compound; space group; case; method; remark; result
YLaMg(100) surface; I4mm, tetragonal; 7.5 Å thin film; r²SCAN; -; E_vac − EF 2.90 eV
NiBa₄SbO₈; P2/m, monoclinic; Sr(Ba) defect (site 2 of 2), substitution level 1/8; TASK; -; "total magnetization of the cell 2.008 μ_B; maximum atom-resolved spin moment 1.005 μ_B"
FeLaSi₂(100) surface; Cmcm, orthorhombic; 6.2 Å thin film; BEEF-vdW; -; E_vac − EF 4.01 eV
IrBaSbO₆; P312, trigonal; -; HSE; -; calculated band gap 1.51 eV
ordered HfSe₁.₅Te₀.₅; Pm, monoclinic; two-dimensional structure, layer number N = 1; r2SCAN+D3(BJ); -; cleavage energy 0.33 J m⁻²
Al₂Mo(001) surface; Cmcm, orthorhombic; 7.3 Å thin film; HSE; -; E_vac − EF 4.12 eV
AgLaCs₂I₆(101̄0) surface; P3̄m1, trigonal; 21.7 Å thin film; HSE; -; calculated direct band gap 3.528 eV
Hf₂Sc₃Sb₃; P6₃/mcm, hexagonal; Ge(Sb) defect, substitution level 1/12; mBEEF; -; near-Fermi-level density of states (DOS, window half-width ≈ 0.4 eV) 0.642 states/eV per atom
ScAgTiSe4; Imma; -; HSE; -; calculated band gap 0.36 eV
InSc₂YN; P4/mmm, tetragonal; -; GGA-PBEsol; doubtful: the cell and its end members may not have kept one structure; mixing enthalpy with respect to Pm3̄m Sc₃InN and Pm3̄m Y₃InN 28.13 meV atom⁻¹
CoVGe(100) surface; Pnma, orthorhombic; 8.9 Å thin film; r2SCAN+rVV10; -; surface energy γ 2.42 J m⁻²
Ag₈Ge; -; (100)-oriented film, ~9 Å thick, outermost Ag replaced by Li; r²SCAN; doubtful; near-Fermi-level density of states (DOS, window half-width ≈ 0.2 eV) 0.421 states/eV per atom
Bi3InSe6; Cmc21; Ga substituting for In, 1 in 4; LDA; doubtful: it includes the strain energy of another functional's geometry; substitutional energy -0.11 eV
InIr₂Ca₂(100) surface; P4/mbm, tetragonal; 6.9 Å thin film; HSE12s; -; E_vac − EF 2.82 eV
Cu₈Si; I4/mmm, tetragonal; -; GGA-PBEsol; -; B0 169 GPa
Zn₂SrF₆(010) surface; C2/m, monoclinic; 6.0 Å thin film; HSE; -; calculated direct band gap 6.814 eV
ordered FrZn₀.₅Cd₀.₅Sb₀.₅As₀.₅; Cm, monoclinic; -; LC-ωPBE; -; volume per atom 35.5 Å³/atom
Y₃Ge₂Si₂(001) surface; C2/m, monoclinic; 6.7 Å thin film; HSEsol; -; E_vac − EF 2.77 eV
ordered Pb₄MgTe₂.₅S₀.₅Se₂; Amm2, orthorhombic; -; GGA-PBEsol; doubtful: the cell and its end members may not have kept one structure; mixing enthalpy with respect to I4mm Pb₄MgS₃Se₂ and I4mm Pb₄MgTe₃Se₂ 18.83 meV atom⁻¹
AlNi₂Mg(110) surface; Fm3̄m, cubic; 10.3 Å thin film; mBEEF; -; E_vac − EF 4.45 eV
Nb₂SrKO₆; Cmmm, orthorhombic; -; HSE03; -; near-Fermi-level density of states (DOS, window half-width ≈ 0.4 eV) 0.166 states/eV per atom
GeSi5; P21/m; -; GGA-PBEsol; -; volume per atom 20.5 Å³/atom
Pb3CdSnTe5; Cm; -; GGA-PBEsol; doubtful: it relaxed to a cell whose proportions differ from the given one's by over 8%; "directionally averaged hole effective mass (harmonic mean) 0.173 m0; shear modulus (VRH average) 20.50 GPa; VRH Young's modulus 53.76 GPa; elastic tensor component C11 73.67 GPa; elastic tensor component C12 31.85 GPa"
PtMg₄Si₂(112̄0) surface; R3̄m, rhombohedral; 11.0 Å thin film; MVS; -; E_vac − EF 4.01 eV
ordered Hf₀.₆Zr₀.₄S₁.₂Te₀.₈; Cm, monoclinic; two-dimensional structure, layer count 2; BEEF-vdW; -; near-Fermi-level density of states (DOS, window half-width ≈ 0.2 eV) 0.158 states/eV per atom
MnNi3Zn2; P-3m1; -; r²SCAN; -; calculated band gap 0.00 eV
In₂Ni₆N(111) surface; Fm3̄m, cubic; 8.7 Å thin film; GGA-PBEsol; -; E_vac − EF 4.84 eV
ordered MnAl₀.₅Ga₂.₅; C222, orthorhombic; -; r²SCAN; -; E_form -0.08 eV per atom
SrMg2WN4; Pmn21; neutral Mg vacancy, 32-atom cell; r²SCAN; -; "calculated widest DOS gap near the Fermi level EF 3.000 eV; calculated electronic gap between occupied and empty levels 0.000 eV"
SbP₅(001) surface; P2₁/m, monoclinic; 5.4 Å thin film; SG4; -; VBM depth below vacuum 4.87 eV
PdSe6I2; P-1; sheet, 3 layers; LDA; -; VBM depth below vacuum 5.55 eV
MgTi4N5; Immm; (001) surface, 22.4 Å film; r²SCAN; -; E_vac − EF 3.16 eV